Calculated properties

Task: estimate the r2SCAN+U+rVV10 result for the (001) surface of NaNi2AlO6 (space group P1) (no spin).
Answer: surface energy per unit area 0.27 J/m²

Q: What does r2SCAN+rVV10 give for Cd1 Cs1 Li1 Te2 (space group Cccm, No. 66)?
A: The volume per atom is 33.6 Å³ per atom.

Q: What does r2SCAN+rVV10 give for As9 Mn1 Sb3 Si1 Sn5 Zn5 (space group P1, No. 1)?
A: The volume per atom is 25.9 Å³ per atom.

Task: estimate the r2SCAN+U result for ferrous tantalate (space group P42/mnm, No. 136).
Answer: maximum magnetic moment on an individual atom 3.49 μ_B, volume magnetization μ0M 0.00 T and lowest energy among non-FM spin configurations, referenced to FM -2 meV per magnetic atom
In experiments on FeTa2O6 (P42/mnm), the ordered moment is 4.08 μB (for Fe).

Q: What does G0W0@r2SCAN give for Li5 S4 Sc1 (space group Pmmn, No. 59) (start: r²SCAN)?
A: The G0W0-corrected r2SCAN minimum direct band gap is 5.62 eV and the energy difference between the lowest direct and fundamental quasiparticle gaps (G₀W₀, r²SCAN starting point) is 0.21 eV.

Q: What does r²SCAN give for Br1 La2 O4 Y1 (space group P4/mmm, No. 123)?
A: The volume per atom is 18.9 Å³ per atom.

Q: What does HSE06 (on a learned potential's structures, which DFT didn't relax again where its forces were small, with any size correction from that potential's own relaxations, and in HSE06's lattice) give for Mn1 Na1 Nd1 O6 W1 (space group Pc, No. 7) (ion: O, by: vacancy, directions: 1) (remark: here with no correction for the supercell's size)?
A: The O vacancy migration barrier along the lowest-energy path (HSE06) is 1.19 eV.

Task: estimate the HSE06 result for Ca7 Cu8 Ni1 O16 (space group Amm2, No. 38).
Answer: maximum magnetic moment on an individual atom 1.72 μ_B and volume magnetization μ0M 0.00 T

Q: What does r2SCAN+rVV10 give for a C4 Pa1 Th3(110) slab (space group P4/mmm, No. 123)?
A: The surface energy per unit area is 1.15 J/m².

Q: What does a fit to the RPA's screening (on r2SCAN's bands) give for SrPbIn2Ge8N14 (space group P1)?
A: The screening wave vector is 1.38 Å⁻¹.

Q: What does G0W0@r2SCAN give for CsSi (space group P42/nmc)?
A: The bandgap calculated with G0W0 is 2.64 eV.

Task: estimate the r2SCAN+rVV10 result for Se4N4 (space group C2/c).
Answer: bulk elastic modulus 15 GPa

Q: What does r²SCAN give for Al2 Ir1 O6 (space group P42/mnm, No. 136)?
A: The elongation of the Wulff shape is 1.81, the particle flatness (Wulff model) is 1, the ⟨γ⟩_Wulff is 1.25 J/m² and the formation energy of a 5 nm nanoparticle is -2.027 eV/atom.

Task: estimate the G0W0@r2SCAN result for tetragonal sodium metatantalate (space group P4/mbm, No. 127).
Answer: bandgap calculated with G0W0 4.21 eV
As measured, NaTaO3 (orthorhombic, Pnma) has a band gap of 4.1 eV (direct).

Q: What does r2SCAN+rVV10 give for Cd1 Cu2 Ga6 Ti3 (space group P4/mmm, No. 123)?
A: The ρ is 7.46 g cm⁻³, the energy relative to competing phases is 39 meV/atom, the atomisation energy per atom is 3.91 eV/atom and the density of states at the Fermi level is 0.37 per eV per atom.

Task: estimate the r²SCAN result for Mg2 S1 Se1 (space group R-3m, No. 166).
Answer: electronic part of the relative permittivity at the r²SCAN level 5.33

Q: What does r²SCAN give for N3 Sc3 Zr1 (space group I-43m, No. 217)?
A: The volume per atom is 13.3 Å³ per atom.

Task: estimate the r2SCAN+rVV10 result for a Be3 Cd4 S8 Zn1(001) slab (space group C2, No. 5).
Answer: surface energy per unit area 0.66 J/m²

Task: estimate the r²SCAN result for a wurtzite-derived beryllium silicon nitride(120) slab.
Answer: VBM depth below vacuum 5.74 eV

Task: estimate the r²SCAN result for Al1 Fe2 Ni3 (space group C2/m, No. 12).
Answer: heat of formation -0.26 eV/atom

Q: What does PBEsol give for Er15 Lu48 Si1 (space group P-6m2, No. 187) (remark: 4f levels left out)?
A: The calculated VBM–CBM gap is 0.00 eV.

Q: What does r2SCAN+rVV10 give for Sb3 Te1 Y4 (space group Pmmm, No. 47)?
A: The ρ is 5.99 g cm⁻³, the energy relative to competing phases is 2 meV/atom, the atomisation energy per atom is 5.02 eV/atom and the density of states at the Fermi level is 0.25 per eV per atom.

Task: estimate the r²SCAN result for ScHf5O11(OH) (space group P21/c).
Answer: shear modulus μ 97 GPa and modulus of elasticity 247 GPa

Task: estimate the r²SCAN result for alpha-lithium boronitride.
Answer: shear modulus μ 52 GPa and modulus of elasticity 126 GPa